* TaTi$_{2}$Sb (P4$_{2}$/mmc), Ta$_\text{Sb}^{×}$ defect, relative to the pure elements, supercell of 32 atoms: PET-MAD-S 1.6 (machine-learned potential) energy of formation 1.33 eV
* NiO2 (P63mc): r2SCAN+D3(BJ) atomic volume 9.8 Å3/atom
* Ni$_{3}$MnTe$_{3}$Se (R3m): MACE-MPA-0 (machine-learned potential) Voigt–Reuss–Hill shear modulus 19.37 GPa, isotropic Young's modulus in the Voigt–Reuss–Hill (VRH) scheme 50.06 GPa, highest Γ-point phonon frequency of the simulation cell 271.4 cm^-1, enthalpy of mixing ΔH$_{mix}$ from the P$\bar{4}$3m end members MnNi$_{3}$Se$_{4}$ and MnNi$_{3}$Te$_{4}$ 2.004 meV atom⁻¹, ν$_{VRH}$ 0.292, polycrystalline longitudinal sound velocity 3.175 km/s
* Pt5GaAs (P4/mmm), neutral Pt-on-As antisite, 28-atom cell, from the pure elements: GGA-PBEsol energy of formation 2.07 eV